First-principles data

According to r2SCAN+rVV10, Bi2SbSe3 [P-3m1, No. 164] has a barycentre of the filled part of the Sb 5p band referenced to the Fermi energy of -2.76 eV, a Se 4p orbital occupancy per atom of 4.5 and a barycentre of the filled part of the Se 4p band referenced to the Fermi energy of -3.22 eV.

At the r²SCAN level, In3Mg4 [P6_3/m, No. 176] shows an optical reflectivity R at 450 nm of 89 %, an optical reflectivity R at 550 nm of 89 %, an optical reflectivity R at 633 nm of 89 % and an optical reflectivity R at 650 nm of 89 %.

According to r2SCAN+SOC, beta-K2SO4-type Cs2SeO4 [Pnma, No. 62] has a SOC-induced valence-band spin splitting of 0.00 meV, a valence-band spin-splitting coefficient α of 0.00 eV Å, a spin-splitting energy ΔE (CB) of 0.00 meV and a linear spin-splitting coefficient of the conduction band of 0.00 eV Å.

At the r²SCAN level, Pt3Yb [Pm-3m, No. 221] shows a d_NN(Yb–Pt) of 2.88 angstrom.

According to r²SCAN, PtPd5Fe6 [Immm, No. 71] has an atomic volume of 13.7 A^3/atom.

According to r²SCAN, AgBi2IrO6 [R3] has an interband ε_2 at 0.5 eV of 31, an interband ε_2 at 0.75 eV of 27, an interband ε_2 at 1 eV of 10, an interband ε_2 at 1.25 eV of 2.0, an interband ε_2 at 1.5 eV of 3.3 and an interband ε_2 at 2 eV of 2.9.

At the r²SCAN level, VTaSi [P-62m, No. 189] shows a shear modulus of 126 GPa, an elastic modulus of 315 GPa, a lateral contraction ratio ν of 0.25, a theoretical density of 9.81 g/cm^3, a bulk modulus B of 207 GPa and a universal anisotropy index A^U of 0.25.

According to r2SCAN+rVV10, C16H15CdClN2O2S [P-1] has a ⟨V_Bader⟩(Cl) of 32.4 Å3.

According to r²SCAN, IrY2B6 [Pbam, No. 55] has a bare plasma frequency ω_pl of 2.47 eV, a root-mean-square Fermi velocity of 3.04 ×10⁵ m/s, a figure of merit ρ_0λ of 28.1 ×10⁻¹⁶ Ω m², a minimum plasma frequency of 1.90 eV, a highest plasma frequency ω_p in any direction of 2.99 eV and a product of resistivity and electron mean free path along the most favourable axis of 20.6 ×10⁻¹⁶ Ω m².

According to HSE, AuAgF4 [Fddd, No. 70] has a calculated electronic band gap of 3.10 eV.

According to r²SCAN, Ti10Sb6P [P-31m] has a density of states at the Fermi level with spin-orbit coupling of 0.59 per eV per atom.

At the r²SCAN level, HfCu2Cs2S4 [C2/m, No. 12] shows a calculated smallest direct gap of 0.34 eV and a calculated E_gap with SO coupling of 0.34 eV.

According to r²SCAN, cubic Laves phase Co2Pu has a calculated electronic band gap of 0.00 eV.

At the r²SCAN level, NiMn2 [I4_1/amd, No. 141] shows a C11 of 165 GPa, a C12 of 114 GPa, a C13 of 88.1 GPa, a C33 of 177 GPa, a C44 of 107 GPa and a C66 of 118 GPa.

According to r²SCAN, KCs3As2O5 [Cm, No. 8] has an E above hull of 57 meV atom⁻¹, an atomization energy per atom of 3.76 eV per atom and a theoretical density of 4.16 g/cm^3.

At the r²SCAN level, GaAu5Ca6 [Immm, No. 71] shows a ⟨V_Bader⟩(Ca) of 13.9 Å3, a ⟨V_Bader⟩(Au) of 33.7 Å3 and a ⟨V_Bader⟩(Ga) of 31.1 Å3.

At the r²SCAN level, Ta4PtSi [P4/mcc] shows a bare plasma frequency ω_pl of 2.63 eV, a root-mean-square Fermi velocity of 2.23 ×10⁵ m/s, a figure of merit ρ_0λ of 17.8 ×10⁻¹⁶ Ω m², a minimum plasma frequency of 2.41 eV, a highest plasma frequency ω_p in any direction of 3.03 eV and a product of resistivity and electron mean free path along the most favourable axis of 14.0 ×10⁻¹⁶ Ω m².

At the r²SCAN level, NiRh2S4 [Fd-3m] shows an electric field gradient V_zz at S of 0.21 ×10²¹ V/m², an asymmetry parameter of the electric field gradient at S of 0.52, a size of the S NMR quadrupolar coupling C_Q of 0.357 MHz and a highest S NQR frequency of 0.186 MHz.

According to r²SCAN, Co4MgB4 [P4_2/nmc, No. 137] has a DOS at E_F of 0.35 per eV per atom.

According to r2SCAN+U, NaMoS2O8 [P-3, No. 147] has a ⟨V_Bader⟩(Na) of 10.3 Å3, a ⟨V_Bader⟩(Mo) of 12.6 Å3, a ⟨V_Bader⟩(S) of 3.5 Å3 and a ⟨V_Bader⟩(O) of 15.4 Å3.

According to r²SCAN, KSc3Cr2O14H6 [R-3m, No. 166] has a d_NN(O–H) of 0.97 angstrom, a d_NN(Cr–O) of 1.62 angstrom, a d_NN(Sc–O) of 2.09 angstrom and a d_NN(K–O) of 2.93 angstrom.

At the r2SCAN+U level, Sr2FeAuO6 [C2/m] shows an effective mass of electrons at an angle of 5° to the normal of the (100) plane of 0.54 m_e, a conduction-band effective mass along b of 0.67 m_e and an electron effective mass at 5° from the c axis of 0.72 m_e.

At the r²SCAN level, Hf7Sb2As2 [Imm2] shows a ⟨q_Bader⟩(Hf) of 1.00 e, a ⟨q_Bader⟩(Sb) of -1.62 e and a ⟨q_Bader⟩(As) of -1.89 e.

According to r2SCAN+rVV10, Am2BaS4 [Pnma, No. 62] has a density of states at the Fermi level with spin-orbit coupling of 0.62 per eV per atom.